Calculated properties

Q: What does RPBE//r2SCAN+rVV10 give for the etch step (*O)SiF3 + HF(g) + NH3(g) → *OH + NH3(g) + SiF4(g) (HF breaking the last Si-O back bond, with NH3 as the proton's relay; once the site has reacted with 1 HF) on amorphous SiO₂ slab with an areal density of 4.1 OH per nm² (at a site where one Si atom starts bonded to F at 1.56, F at 1.57, F at 1.57, O at 1.59 Å, 1.45 nm² cell) (remark: not checked against measurements; a better way to the gas may need less; one patch of a glass that a learned potential made; one site of one small amorphous model; the product is barely a minimum; the surface is metastable, as it has a lower form)?
A: The total desorption energy of both gaseous products is 0.08 eV.

Task: estimate the DFT (r2SCAN) result for an O atom (bonded to 2 In and 2 Zn; 2.59 Å from the defect) at interstitial H (charge -1; as H on metal; nearest metals Zn at 1.6 Å, In at 2.2 Å, Zn at 2.4 Å, Zn at 3.1 Å and In at 3.3 Å) in amorphous In-Zn mixed oxide with a molar In-to-Zn ratio of 1:2 (remark: not checked against measurements; a learned potential made the glass; usually not the lowest form at this charge; without the cell's charged background, about 0.2 eV higher per unit of positive charge; with the core hole its sign may differ).
Answer: O 1s BE shift (initial state only) vs. mean O BE of the defect-free film 0.07 eV and O 1s binding energy shift in the initial-state approximation, relative to the same atom without the defect -0.24 eV

Q: What does r2SCAN+rVV10 give for a rearranged form of bare monoclinic ZrO2(001), after replacing 0.9 O per nm² by 2 Cl each (1.07 nm² cell) (remark: from a provisional projection)?
A: The pre-modification mean ICOHP of the back bonds to O that survive, at surface Zr that becomes bonded to 1 added Cl is -4.67 eV and the post-modification mean ICOHP of surviving back bonds to O at surface Zr bonded to 1 added Cl is -4.83 eV.

Q: What does r2SCAN on r2SCAN+rVV10 geometries give for an F atom (in F4Mo; bonded to Mo, and to Si of the surface) of reacted MoF6 (split into F3Mo (on N) and 3 × F (on Si)) on bare (0001) β-Si₃N₄ (coverage 0.67 per nm²) (remark: the surface is metastable, as it has a lower form; other products may be lower)?
A: The ground-state Bader charge of F is -0.84 e, the Bader charge of F with the core hole (hole charge included) is -0.06 e and the change in adsorbate Bader electron population from the ground state to the core-hole state (overestimates electron transfer) is 0.28.

Task: estimate the r2SCAN+rVV10 result for polar orthorhombic (Pca21) Hf₀.₅Zr₀.₅O₂ with N on 3.12% of the anion sites and compensating vacancies on 1.56% of the O sites ((001) film at -2% biaxial strain, one quasi-random Hf16Zr16O61N2 cell, uniform polarization reversal with oxygen crossing the cation planes, through Pbcm) (remark: this method missed its lab check; real films switch at far lower fields).
Answer: intrinsic switching field from the maximum slope of the energy path, forward 19.5 MV/cm and theoretical intrinsic coercivity from the steepest slope of the polarization-reversal path, backward 18.5 MV/cm

Q: What does ωB97M-V without VV10//ωB97X-D3(BJ) give for gaseous NiMe2(tmeda) (name: dimethyl(tetramethylethylenediamine)nickel) (remark: not checked against measurements)?
A: The static isotropic electronic polarizability α_iso is 22.1 Å^3.

Task: estimate the LAK with a full core hole on r2SCAN geometries result for a hydroxyl's O at interstitial H (charge +1) in am-InGaZnO₄ (remark: such values missed their lab check; a learned potential made the glass; some sites aren't minima in HSE06; some sites include a lasting rearrangement of the glass).
Answer: ⟨E_onset⟩ of the O K edge (mean of 4 sites coordinated to 2 In, σ_abs = 0.25 Mb, broadening 1 eV, aligned to exp. ZnO peak) 533.10 eV, O K-edge absorption onset averaged over the 7 sites bonded to 2 In and 1 Ga (0.25 Mb threshold, 1 eV broadening, calibrated to the measured ZnO peak) 533.57 eV and O K-edge absorption onset averaged over the 9 sites bonded to 1 In and 1 Ga (0.25 Mb threshold, 1 eV broadening, calibrated to the measured ZnO peak) 533.42 eV

Q: What does r2SCAN+rVV10 give for a shorted capacitor of wurtzite Al0.67Sc0.33N (0001) between Co(0001) electrodes (8 cation planes thick, ordered alloy with zigzag chains of the rarer cation, hcp Co strained to fit the film, abrupt single-domain model) (remark: not checked against measurements)?
A: The bulk ⟨Δz⟩ (mean out-of-plane polar cation–anion offset) is 0.50 Å.

Task: estimate the r2SCAN ΔSCF on r2SCAN+rVV10 geometries result for an O atom (bonded to C, and to La of the surface; accepting an H bond from O) of intact adsorbed HCOOH on hydroxyl-covered hexagonal La₂O₃(0001) bearing 10.0 OH groups per square nanometer (coverage 0.83 per nm²) (remark: not checked against measurements; one of several forms of this termination; the surface is metastable, as it has a lower form; at best metastable, as a reacted form is lower; a bond of the surface opens).
Answer: O 1s CLS in the initial-state approximation, relative to O bonded to C in isolated HCOOH molecules -2.37 eV

Task: estimate the ωB97M-V/SMD//B3LYP-D4 result for the aqueous H₂O₂ etch step on an oxidized Zr nitride surface (cluster Zr(OH)₃-NHZr(OH)₃, Zr-N bond broken, O-O bond kept) (3 further explicit waters, etchant at 1 mol/L, a path on which the metal first binds the new group) (remark: this method missed its lab check; includes the metal's uptake of water; the metal may hold too few waters; forms with a further bridge, which can be much lower, were left out).
Answer: activation free energy from the separated reactants to the first transition state (Zr–O bond formation) at 25 °C -125.6 kJ/mol, Gibbs energy ΔG of transition state 2 (transfer of hydrogen) relative to the infinitely separated reactants at 25 °C -127.0 kJ/mol and G_rel of intermediate 3 (bond intact, new non-H2O ligand on metal, zero at separated reactants, 25 °C) -176.7 kJ/mol

Q: What does DFT (r2SCAN) give for an O atom (bonded to 4 In at 2.12 to 2.25 Å) in amorphous In-Zn oxide (In:Zn = 2:1) (defect-free, quenched sample 8) (remark: such values missed their lab check; a learned potential made the glass)?
A: The oxygen-17 quadrupolar coupling C_Q is -2.79 MHz and the quadrupolar asymmetry is 0.66.

Q: What does r2SCAN molecular dynamics give for one impact of a neutral 15 eV Ar atom on unsupported monolayer h-BN (incident along the normal, aimed at a point 0.1 Å from the highest B atom, on a line that passes 0.10 Å from B at the top and 1.38 Å from N at the top, slab at 0 K, depths below the host's highest atom, negative above it) (remark: one trajectory, not a mean)?
A: The projectile kinetic energy at 1.3 fs is 15.03 eV, the projectile kinetic energy at 8.9 fs is 14.90 eV, the projectile kinetic energy at 16.6 fs is 13.67 eV, the projectile kinetic energy at 26.2 fs is 6.99 eV, the projectile kinetic energy at 29.8 fs is 3.52 eV and the projectile kinetic energy at 61.9 fs is 0.73 eV.

Task: estimate the transition-state theory on r2SCAN+rVV10 result for the reaction S-S + CH3OH → S-OCH3 + H-S of one molecule with one S-S bond in GeS₂ in non-crystalline form (at one 2.06 Å bond picked for a low transition state, with the attacked S bonded to 1 S and 1 Ge, and the leaving S to 1 S and 1 Ge at an angle of 93° to the bond) (remark: not checked against measurements; a learned potential made the glass; other bonds change too; may be several orders of magnitude too high; the highest of 2 saddles; a higher saddle may lie on the way; no tunnelling or back reaction).
Answer: log10 of the rate constant in s⁻¹ from the pre-reaction complex at 25 °C -25.1 and base-10 logarithm of the per-bond reaction rate in s⁻¹ under equilibrium with the gas phase (p = 1 bar, T = 25 °C) -30.6

Q: What does DFT (r2SCAN) give for an O atom (bonded to 1 In, 1 Ga and 1 Zn; 3.72 Å from the defect) at an O vacancy holding one H (charge -1; as H on metal; the missing O was bonded to 2 Ga and 1 Zn; nearest metals Ga at 1.5 Å, Ga at 1.5 Å, Zn at 2.1 Å, Zn at 3.5 Å and Zn at 3.6 Å) in amorphous In-Ga-Zn oxide (In:Ga:Zn = 1:4:1) (remark: such values missed their lab check; a learned potential made the glass; metals trap two of the electrons, and in HSE06 such forms are almost never as stable as charge +1)?
A: The oxygen-17 quadrupolar coupling C_Q is 5.82 MHz and the quadrupolar asymmetry is 0.47.

Task: estimate the DFT (r2SCAN) result for an O atom (bonded to 4 In; 2.88 Å from the defect) at interstitial H (charge -1; as H on metal; nearest metals In at 1.7 Å, In at 1.8 Å, In at 2.7 Å, Zn at 3.4 Å and Zn at 3.6 Å) in amorphous In-Zn mixed oxide with a molar In-to-Zn ratio of 5:1 (remark: such values missed their lab check; a learned potential made the glass; usually not the lowest form at this charge).
Answer: oxygen-17 quadrupolar coupling C_Q 1.93 MHz and quadrupolar asymmetry 0.23

Task: estimate the DFT (r2SCAN) result for Zn₂SnO₄ (P₄₁₂₂) doped with 1.5×10^21 cm^-3 Ta on Zn sites (6.25% substitution) (periodic array of neutral dopants, site beside 6 O, at the undoped r2SCAN lattice, site symmetry 1, no spin-orbit coupling) (remark: not checked against measurements; its carriers are neither clearly free nor bound).
Answer: computed ⟨EIB⟩ − EV of the lowest majority-spin gap impurity band 0.15 eV, computed lower edge of the lowest majority-spin in-gap impurity band relative to the VBM 0.10 eV, computed E_top − E_VBM of the lowest majority-spin in-gap impurity band 0.20 eV, filling of the lowest majority-spin dopant-induced band inside the gap 100 %, Ta character of the lowest majority spin in-gap impurity band 1 % and weight on atoms neighboring Ta of the lowest majority-spin impurity band in the band gap 7 %

Q: What does HSE06 ΔSCF on r2SCAN geometries give for Ti on Hf's site next to Y on Hf's site in monoclinic HfO2 (P21/c) (charge -1, atom: Y with 7 O at 2.16 to 2.35 Å, part of the defect) (remark: such values missed their lab check, which had only other elements)?
A: The Y 3d binding energy minus that of yttrium substituting for hafnium in charge state -1 is 0.20 eV.

Q: What does HSE06-D3(BJ)//r2SCAN+rVV10 give for the etch step (*Ge)(*Si)Si(OH)2 + H2O(g) + H2O(g) → (*Si)Si(OH)3 + *GeH + H2O(g) (H2O breaking the Si-Ge back bond, with a second H2O as the proton's relay; once the site has reacted with 1 H2O) on H-covered Si₀.₅Ge₀.₅(100) surface (2×1, 1 H on each dimer atom) (at the Si that starts bonded to O at 1.64, O at 1.65, Si at 2.36 and Ge at 2.40 Å, whose 2.40 Å bond breaks, 1.22 nm² cell) (remark: its k-points omit Γ, so the gap may be too wide; one random arrangement of the alloy)?
A: The lowest unoccupied eigenvalue of the reacted slab, referenced to the vacuum level, with no gas-phase products present is -3.21 eV.

Q: What does DFT (r2SCAN) give for cleavage fracture on a (100) plane decorated with S_Mo substitutional defects in cubic molybdenum (Im3̄m) (2.52 S per nm² or 1 per 4 primitive cells of the plane, neutral cell, cut between atomic planes 1.58 Å apart) (remark: r2SCAN probably overstates the clean faces' magnetism)?
A: The rigid-body separation energy E_sep at a crack opening of 0.25 Å is 0.427 J/m^2, the rigid-body separation energy E_sep at a crack opening of 0.45 Å is 1.091 J/m^2, the rigid-body separation energy E_sep at a crack opening of 0.57 Å is 1.535 J/m^2, the rigid-body separation energy E_sep at a crack opening of 0.65 Å is 1.833 J/m^2, the rigid-body separation energy E_sep at a crack opening of 0.9 Å is 2.719 J/m^2 and the rigid-body separation energy E_sep at a crack opening of 1.4 Å is 4.127 J/m^2.

Q: What does optB88-vdW//rev-vdW-DF2 give for the reaction NiCl2* → NiCl* + Cl* on Ni-terminated δ-Ni2Si(100) (axes b < a < c) precovered with 5.7 Cl per nm² (1.05 nm² cell) (remark: the same calculation in rev-vdW-DF2 missed its lab check on clean surfaces' barriers; an adsorbed state may be short-lived; it may split as it lands; the saddle has no imaginary mode on a rigid slab)?
A: The transition-state energy relative to the adsorbed reactant is 0.68 eV.

Task: estimate the PBEsol on HSE06+D3(BJ) geometries result for a Se vacancy with added 2 F (charge -2; 1.2 Å into the monolayer WSe2 from the interface; nearest its centre are F at 1.1 Å, F at 1.4 Å and W at 2.7 Å) in a stack of amorphous HfO2 on monolayer WSe2 (remark: atoms' shifts narrowly missed their lab check; one small model of the interface).
Answer: Se 3d ΔBE due to the defect (initial state, single atom, r = 3.8 Å from the defect centre) -0.46 eV, O 1s ΔBE due to the defect (initial state, single atom, r = 4.0 Å from the defect centre) -0.36 eV, O 1s ΔBE due to the defect (initial state, single atom, r = 4.2 Å from the defect centre) -0.38 eV, W 4f ΔBE due to the defect (initial state, single atom, r = 4.5 Å from the defect centre) -0.30 eV, Hf 4f ΔBE due to the defect (initial state, single atom, r = 4.6 Å from the defect centre) -0.18 eV and O 1s ΔBE due to the defect (initial state, single atom, r = 5.0 Å from the defect centre) -0.78 eV

Task: estimate the LAK on r2SCAN geometries result for Pb-doped 4H-SiC (P6₃mc, 1.3×10²¹ cm⁻³, 2.78% of Si sites substituted) (periodic array of neutral dopants, site beside 4 C (hexagonal), at the undoped r2SCAN lattice, site symmetry 3m, no spin-orbit coupling) (remark: not checked against measurements; another form is close in energy, and other methods may prefer it).
Answer: valence band edge shift due to doping (lowest split component) -0.365 eV, VBM spectral weight (lowest split component) 23 %, change in energy with doping of the next-to-lowest level arising from valence band edge splitting 0.114 eV and spectral weight w of the second-lowest-lying state split from the VB edge 74 %

Q: What does LAK on r2SCAN geometries give for InAlP₂ (P-4m2) with O replacing 6.25% of the P atoms, i.e. 1.4×10²¹ O atoms per cm³ (ordered alloy, periodic array of neutral dopants, at the undoped r2SCAN lattice, no spin-orbit coupling) (remark: not checked against measurements)?
A: The dopant-induced energy shift of the lowest level arising from conduction-band-edge splitting in the majority-spin channel is 0.114 eV, the percentage spectral weight in the lowest-lying majority-spin level of the split conduction band bottom is 48 %, the energy shift upon doping of the second-lowest majority-spin level of the split conduction band minimum is 0.170 eV, the spectral weight of the second-lowest level into which the conduction band edge splits, majority spin is 20 %, the shift upon doping of the third-lowest split CB-edge level, spin-majority is 0.339 eV and the spectral weight of the third-lowest level into which the conduction band edge splits, majority spin is 15 %.

Q: What does RPBE//r2SCAN+rVV10 give for the reaction In* + 3 F* + 3 H2O(g) → In vacancy + In(OH)3(g) + 3 HF(g) at a top In atom (originally bonded to 3 O and 3 F) on F-covered bixbyite In₂O₃(111) with 3.4 F atoms per nm² (1.78 nm² cell) (remark: r2SCAN+rVV10 missed its lab check on which materials etch)?
A: The net reaction energy per atom removed is 4.77 eV.

Task: estimate the RPBE on rescaled rev-vdW-DF2 geometries result for one Sc dopant at a first-layer W lattice site of the W(100) slab (remark: the same calculation in rev-vdW-DF2 missed its lab check on pure metals).
Answer: ΔE_sub (Sc from Sc(s), W to W(s)) -1.92 eV and E_segr from a like site at 4.6 Å depth to this site (negative if exothermic) -2.70 eV

Task: estimate the r2SCAN ΔSCF result for a Ga atom (with a share of the trapped electrons; neighbours O at 1.87, 1.88 and 1.95 Å; nearest metal Zn at 2.39 Å; 1.68 Å from the defect) at an O vacancy (charge 0; the missing O was bonded to 2 Ga and 1 Zn; nearest metals Ga at 1.7 Å, Zn at 1.9 Å, Ga at 2.9 Å, Ga at 3.0 Å and Ga at 3.6 Å) in amorphous Ga-Zn mixed oxide with a molar Ga-to-Zn ratio of 1:1 (remark: not checked against measurements; a learned potential made the glass; includes a lasting rearrangement of the glass).
Answer: Ga 2p chemical shift in binding energy, referenced to the average of all Ga sites in the defect-free film -0.42 eV

Q: What does ωB97M-V/SMD//B3LYP-D4 with no outer waters and a literature proton hydration energy give for the aqueous half-reaction [Cu(C2H3O2)3(H2O)2]⁻ + e⁻ ⇌ [Cu(C2H3O2)3]²⁻ + 2 H2O (ligand, in any protonation state: acetate) (remark: this method missed its lab check; the method's mean absolute error on like measurements is 0.49 V)?
A: The standard reduction potential E° versus the standard hydrogen electrode is -0.09 V.

Q: What does DFT (r2SCAN) give for Y- and V-codoped o-ZrO₂ (Pca2₁), Y at 6.25% and V at 6.25% of the cation sublattice (stress-free, one quasi-random Zr28Y2V2O64 cell, uniform polarization reversal with the polar and spacer layers swapping roles) (remark: the same calculation in r2SCAN+rVV10 missed its lab check; real films switch at far lower fields)?
A: The intrinsic switching field from the maximum slope of the energy path, forward is 6.1 MV/cm and the theoretical intrinsic coercivity from the steepest slope of the polarization-reversal path, backward is 4.7 MV/cm.

Task: estimate the binary-encounter-Bethe (BEB) theory on Hartree-Fock orbitals with an ωB97M-V threshold result for gaseous RuH2F (name: fluorodihydridoruthenium) (remark: not checked against measurements; a species has a lower, rearranged form).
Answer: electron-impact ionisation rate coefficient for Maxwellian electrons at kT = 2 eV 1.2e-16 m³/s, electron-impact ionisation rate coefficient for Maxwellian electrons at kT = 3 eV 1.1e-15 m³/s, electron-impact ionisation rate coefficient for Maxwellian electrons at kT = 5 eV 7.7e-15 m³/s and electron-impact ionisation rate coefficient for Maxwellian electrons at kT = 10 eV 4.3e-14 m³/s

Task: estimate the rev-vdW-DF2 result for the reaction Rh(MeCp)(chd)* → Rh(chd)* + (MeCp)* on Rh(111) precovered with 7.6 CO per nm² (1.57 nm² cell, chd: 1,3-cyclohexadiene) (remark: this method missed its lab check on clean surfaces' barriers; any barrier to entering the layer is left out; the saddle is mainly another motion than the bond's breaking).
Answer: transition-state energy relative to the gas-phase reactant -1.72 eV

Task: estimate the hybrid DFT (HSE06) result for C on O's site in wurtzite ZnO (P63mc) (net spin 0 μB at charge +4 and 1 μB at charge +3) (remark: the same atoms are lower as another defect; one charge is never the lowest (negative U); an unsure charge correction; from an extrapolated curve; such barriers missed their lab check, and real ones can be far lower).
Answer: classical activation energy for electron capture at charge +4, from the CC diagram 0.00 eV, Marcus-theory energy barrier to electron capture, initial charge +4 0.00 eV and Marcus activation energy for hole capture by the defect in charge state +3 0.01 eV

Task: estimate the B3LYP-D4/C-PCM result for the first transition state in the aqueous oxidation of the Si-Si bond of SiF3-SiF3 (a cluster model of silicon) by H2O2 (3 further explicit waters, etchant at 1 mol/L, multistep oxidation; at this point: Si-O forms).
Answer: length of the Si–Si bond to the leaving group 2.301 Å and imaginary frequency (absolute value) 116 cm^-1